| Compound | System | Theory | Remark | Result |
|---|---|---|---|---|
| α-cristobalite SiO2(101) with 4.9 single silanols per nm² | band of the bend of OH bonded to Si (one mode per cell) at the reacting site before the step Hf-O-H* + SiH(NMe2)3 → Hf-O-SiH(NMe2)2* + HNMe2 (earlier: HfCl4 binds at O-H and loses Cl as HCl, then H2O replaces the grafted group's Cl with OH, releasing HCl (three times)), 1.6 nm² cell | r2SCAN+rVV10 | not checked against measurements | infrared intensity I⊥ (per cell, field perpendicular to the surface plane) 34 km/mol |
| hydroxylated m-HfO2(-111) surface (OH coverage: 2.3 nm⁻² terminal, 2.3 nm⁻² bridging) | band of the O-H stretch of hydrogen-bonded OH bonded to two Hf (one mode per cell) at the reacting site before the step O-H* + AlEt3 → O-AlEt2* + C2H6, in-plane cell area of 1.3 nm² | GGA-PBEsol | not checked against measurements | infrared intensity I⊥ (per cell, field perpendicular to the surface plane) 47 km/mol |
| bare Ir(111) | band of the C-C stretch of CH bonded to two C and Pt (mixed with the bend of CH bonded to two C and Pt; the 3rd highest in wavenumber of 3 such; one mode per cell) at the reacting site after the step Pt(MeCp)Me3 → C9H15Pt* + H* (Pt(MeCp)Me3 dissociates at a C-H bond of the ring's methyl), 1.0 nm² cell | rev-vdW-DF2 | not checked against measurements; the product may have lower forms | infrared intensity I⊥ (per cell, field perpendicular to the surface plane) 0.0 km/mol |
| hydroxylated α-Al2O3(0001), with 15.3 bridging OH per nm² | band of the O-H stretch of hydrogen-bonded OH bonded to two Al (the higher in wavenumber of 2 such; one mode per cell) at the reacting site before the step O-H* + O-HfCl3* → (O)2HfCl2* + HCl (earlier: HfCl4 binds at O-H and loses Cl as HCl), 1.4 nm² cell | rev-vdW-DF2 | not checked against measurements | infrared intensity I⊥ (per cell, field perpendicular to the surface plane) 62 km/mol |
| (0001) surface of β-Si3N4 bearing 6.0 NH2 and 6.0 NH per square nanometer | band of the C-C stretch of CH3 bonded to C (mixed with the C-C stretch of C bonded to three C and Ru; the lower in wavenumber of 2 such; one mode per cell) at the reacting site after the step Ru(dmbd)(CO)3 → Ru(dmbd)(CO)2* + CO (dmbd = 2,3-dimethylbutadiene), in-plane cell area of 1.5 nm² | GGA-PBEsol | not checked against measurements; the product may have lower forms | infrared intensity I⊥ (per cell, field perpendicular to the surface plane) 2.9 km/mol |
| p(2×2) asymmetric-dimer phase of bare Si(100) | band of the antisymmetric N-C stretch of CH3 bonded to N (the highest in wavenumber of 3 such; one mode per cell) at the reacting site after the step HfCp(NMe2)3 → Hf(C5H5)(NMe2)2* + NMe2*, in-plane cell area of 1.2 nm² | r2SCAN+rVV10 | not checked against measurements; the product may have lower forms | infrared intensity I⊥ (per cell, field perpendicular to the surface plane) 2.8 km/mol |
| a-InGaZnO4 with 6.9 surface OH sites per nm² | band of the bend of OH bonded to Ga and In (one mode per cell) at the reacting site before the step O-H* + ZnEt2 → O-ZnEt* + C2H6, in-plane cell area of 1.2 nm² | GGA-PBEsol | not checked against measurements; one small patch, and a learned potential made the glass; rough, from few k-points | total in-plane IR intensity per cell (both components added) 140 km/mol |
| Ru(0001) with no preadsorbed species | band of the antisymmetric Mo-Cl stretch of Cl bonded to Mo and Ru (one mode per cell) at the reacting site after the step MoCl3* → MoCl2* + Cl* (earlier: MoCl5 dissociates at its bond to Cl, then the fragment gives Cl to the face), in-plane cell area of 1.0 nm² | rev-vdW-DF2 | not checked against measurements; other bonds also changed, which the equation doesn't show; the product may have lower forms | infrared intensity I⊥ (per cell, field perpendicular to the surface plane) 0.1 km/mol |